Calculated properties

- gas-phase dissociation GeMe3(CH2Ph) → GeMe2(CH2Ph) + CH3: B2GP-PLYP-D3(BJ)//ωB97X-D3(BJ) (remark: not checked against measurements) bond dissociation energy (BDE) at 0 K 3.37 eV
- gas-phase dissociation AsH2(NHMe) → AsH(NHMe) + H: B2GP-PLYP-D3(BJ)//ωB97X-D3(BJ) (remark: not checked against measurements) bond dissociation energy (BDE) at 0 K 2.80 eV
- gas-phase dissociation Me2O → CH2OMe + H, parent molecule: dimethyl ether: PBE0-D3(BJ)//ωB97X-D3(BJ) (remark: not checked against measurements) bond dissociation energy (BDE) at 0 K 3.91 eV
- gas-phase dissociation Rh(C4H6) → Rh + 1,3-C4H6, ligand: butadiene: ωB97M-V//ωB97X-D3(BJ) (remark: not checked against measurements; a ground state's spin is unsure; an atom's spin-orbit lowering may be too small) bond dissociation energy (BDE) at 0 K 2.10 eV
- splitting of IO(g) into atomic oxygen and atomic iodine: B2GP-PLYP-D3(BJ)//ωB97X-D3(BJ) (remark: not checked against measurements) bond dissociation energy (BDE) at 0 K 2.03 eV
- unimolecular decomposition of FeI$_{2}$(CO)(g) to FeI(CO)(g) and I(g): PBE0-D3(BJ)//ωB97X-D3(BJ) (remark: not checked against measurements) bond dissociation energy (BDE) at 0 K 2.22 eV
- the gas-phase dissociation FeOF → FeF + O: ωB97M-V//ωB97X-D3(BJ) (remark: not checked against measurements; unsure, as CCSD(T) disagrees; a ground state's spin is unsure) bond dissociation energy (BDE) at 0 K 4.24 eV
- the gas-phase dissociation AlCl2(PH3) → AlCl(PH3) + Cl: CCSD(T)//ωB97X-D3(BJ) (remark: not checked against measurements) bond dissociation energy (BDE) at 0 K 3.40 eV
- the gas-phase dissociation Si(NMe2)3(OiPr) → Si(NMe2)3 + OiPr: ωB97M-V//ωB97X-D3(BJ) (remark: not checked against measurements) bond dissociation energy (BDE) at 0 K 5.35 eV
- the gas-phase dissociation InO2 → InO + O: ωB97M-V//ωB97X-D3(BJ) (remark: not checked against measurements) bond dissociation energy (BDE) at 0 K 2.24 eV
- gas-phase dissociation In(OiPr)3 → In(OiPr)2 + OiPr: B2GP-PLYP-D3(BJ)//ωB97X-D3(BJ) (remark: not checked against measurements) bond dissociation energy (BDE) at 0 K 3.16 eV
- unimolecular decomposition of SiF$_{2}$I$_{2}$(g) to SiF$_{2}$I(g) and I(g): r2SCAN-D4//ωB97X-D3(BJ) (remark: not checked against measurements) bond dissociation energy (BDE) at 0 K 3.08 eV
- gas-phase dissociation tBuCHO → CH3C(CH2)(CH3)CHO + H, parent molecule: 2,2-dimethylpropanal: ωB97M-V//ωB97X-D3(BJ) (remark: not checked against measurements) bond dissociation energy (BDE) at 0 K 4.31 eV
- the gas-phase dissociation SiHFClBr → SiHFCl + Br: CCSD(T)//ωB97X-D3(BJ) (remark: not checked against measurements) bond dissociation energy (BDE) at 0 K 4.10 eV
- unimolecular decomposition of CHI$_{2}$(g) to CHI(g) and I(g): CCSD(T)//ωB97X-D3(BJ) (remark: not checked against measurements; a ground state's spin is unsure; spin-contaminated) bond dissociation energy (BDE) at 0 K 2.43 eV
- gas-phase dissociation AlMe2(NMe3) → AlMe2 + NMe3: CCSD(T)//ωB97X-D3(BJ) (remark: not checked against measurements) bond dissociation energy (BDE) at 0 K 1.10 eV